First-principles data

* ionization of [Zr(C₄H₃O₆)(OH)(H₂O)₃] in water to its conjugate base [Zr(C₄H₃O₆)(OH)₂(H₂O)₂]⁻ and H⁺, ligand, in any protonation state: L-tartrate: ωB97M-V/C-PCM//B3LYP-D4 with no outer waters and a literature proton hydration energy (remark: the same calculation in ωB97M-V/SMD missed its lab check) pK_a at 25 °C 5.9
* the reaction IrCp(CO)2* → IrCp(CO)* + CO* on Ir(111) precovered with 1.2 (Cp) per nm², 1.61 nm² cell: r2SCAN+rVV10//rev-vdW-DF2 (remark: the same calculation in rev-vdW-DF2 missed its lab check on clean surfaces' barriers; it binds differently on the clean surface) ETS(covered) − ETS(clean), both relative to the gas phase 0.37 eV